Calculated properties

hexagonal TiHfSbP in No. 186, 121Sb nuclear gamma resonance (NGR) spectrum by r²SCAN -> chemical isomer shift of antimony with respect to InSb 1.22 mm/s, quadrupole coupling eQV_zz at the Sb site 2.56 mm/s, electric field gradient Vzz at Sb -5.84 ×10²¹ V/m², asymmetry parameter η of the Sb EFG tensor 0.00
CsAgUS3 in Cmcm by r2SCAN+rVV10 shifted to the HSE06 gap -> computed onset–gap separation (E_onset − E_gap) 0.22 eV, direct absorption onset at α = 10 μm⁻¹ 2.61 eV, direct-transition absorption coefficient α(589 nm) 0.00 per μm, photovoltaic efficiency limit of a 0.5 μm film from direct optical transitions 12.1 %
orthorhombic AuYBaTeSe2 in No. 63 by r2SCAN+rVV10 shifted to the HSE06 gap -> computed onset–gap separation (E_onset − E_gap) 0.24 eV, direct absorption onset at α = 10 μm⁻¹ 2.95 eV, direct-transition absorption coefficient α(589 nm) 1.2 per μm, photovoltaic efficiency limit of a 0.5 μm film from direct optical transitions 21.2 %
triclinic C16H6F10N2 in No. 2 by r2SCAN+rVV10 -> enthalpy of formation -0.54 eV per atom